Task: estimate the r2SCAN+rVV10 result for the reaction Ru(dmbd)(CO)3 → Ru(dmbd)(CO)2* + CO* (Ru(dmbd)(CO)3 = tricarbonyl(2,3-dimethylbutadiene)ruthenium) on Mo(110) with a (2×1) overlayer of 0.5 ML O in threefold hollow sites (1.12 nm² of surface per supercell) (remark: this method missed its lab check on barriers).
Answer: transition-state energy (relative to the separated reactants) -2.12 eV

Task: estimate the rev-vdW-DF2//r2SCAN+rVV10 result for the reaction O-H* + MoCp2H2 → O-MoH(C5H5)2* + H2 (MoCp2H2 = bis(cyclopentadienyl)dihydridomolybdenum) on amorphous SiO₂ with 4.1 OH/nm² (1.45 nm² of surface per supercell) (remark: r2SCAN+rVV10 missed its lab check on barriers; a higher saddle may lie on the way; one patch of a glass that a learned potential made; the reference surface relaxed to a lower form; the slab has a lower form; the surface rearranged as it relaxed).
Answer: transition-state energy (relative to the separated reactants) 0.21 eV

Task: estimate the rev-vdW-DF2//r2SCAN+rVV10 result for the reaction HfCpCl3 → C5H4Cl3Hf* + H* (by C-H scission; HfCpCl3 = trichloro(cyclopentadienyl)hafnium) at a full inhibitor layer of aniline (bound by aniline → C6H6N* + ½ H2; 2.0 per nm²) on bare W(110) surface (1.48 nm² of surface per supercell) (remark: not checked against measurements).
Answer: transition-state energy (relative to the separated reactants) -0.38 eV, activation barrier (from the adsorbed state) 0.46 eV, shift of the transition-state energy by the inhibitor (inhibited less uninhibited surface, each at its best site) 2.07 eV and reaction energy (from the separated reactants to the adsorbed products) -0.72 eV

Task: estimate the r2SCAN+rVV10 result for the reaction RuCpEt(CO)2 → Ru(C5H5)Et(CO)* + CO* (RuCpEt(CO)2 = dicarbonyl(cyclopentadienyl)(ethyl)ruthenium) at a full inhibitor layer of acetic acid (bound by AcOH → C2H3O2* + ½ H2; 7.6 per nm²), less one molecule per cell, on bare Ru(0001) surface (1.57 nm² of surface per supercell) (remark: not checked against measurements; a structure isn't fully relaxed; from a constrained structure, not a true saddle).
Answer: transition-state energy (relative to the separated reactants) 1.94 eV, activation barrier (from the adsorbed state) 2.45 eV and shift of the transition-state energy by the inhibitor (inhibited less uninhibited surface, each at its best site) 5.11 eV

Task: estimate the optB88-vdW//r2SCAN+rVV10 result for the reaction [C5H7O2]* + Hf(NO3)4 → NO3* + [C5H7O2]Hf(NO3)3 at a full inhibitor layer of acetylacetone (enol) (bound by Hacac + NH2* → C5H7O2* + NH3; 3.4 per nm²), less one molecule per cell, on amorphous Si₃N₄ with 4.3 NH₂ and 4.3 NH per 100 Å² of surface (1.16 nm² of surface per supercell) (remark: not checked against measurements; from a constrained structure, not a true saddle; its edge-sharing tetrahedra may be unusually reactive; one patch of a glass that a learned potential made; the slab has a lower form).
Answer: transition-state energy (relative to the separated reactants) 0.92 eV and activation barrier (from the adsorbed state) 2.75 eV

Task: estimate the optB88-vdW//r2SCAN+rVV10 result for the reaction Hf(NEtMe)4 → HfC12H32N4(H)* (in which the surface's O-H bond parts, with what it took from the surface in brackets; Hf(NEtMe)4 = tetrakis(ethylmethylamido)hafnium) at a full inhibitor layer of acetylacetone (enol) (bound by Hacac + OH* → C5H7O2* + H2O; 3.3 per nm²) on amorphous HfO₂ with 6.7 OH/nm² (1.19 nm² of surface per supercell) (remark: not checked against measurements; one patch of a glass that a learned potential made).
Answer: transition-state energy (relative to the separated reactants) 0.37 eV and shift of the transition-state energy by the inhibitor (inhibited less uninhibited surface, each at its best site) 2.11 eV

Q: What does r2SCAN+rVV10 give for the reaction Hf(NMe2)4 → Hf(NMe2)3* + NMe2* (Hf(NMe2)4 = tetrakis(dimethylamido)hafnium) at a full inhibitor layer of thiophene (bound by thiophene → C4H3S* + ½ H2; 4.7 per nm²), less one molecule per cell, on bare Cu(111) surface (1.48 nm² of surface per supercell) (remark: not checked against measurements; a surface atom is drawn up, over an unknown barrier; an unconfirmed saddle; the inhibitors move aside, over an unknown barrier)?
A: The transition-state energy (relative to the separated reactants) is 1.21 eV and the activation barrier (from the adsorbed state) is 2.07 eV.

Task: estimate the rev-vdW-DF2//r2SCAN+rVV10 result for the reaction O-H* + Ir(acac)3 → O-Ir(acac)2* + Hacac (first ligand exchange) on hydroxylated α-Al2O3(0001), with 15.3 bridging OH per nm² (1.37 nm² cell) (remark: r2SCAN+rVV10 missed its lab check on barriers; a higher saddle may lie on the way; a structure isn't fully relaxed; crowded by its periodic images).
Answer: transition-state energy (relative to the separated reactants) 0.50 eV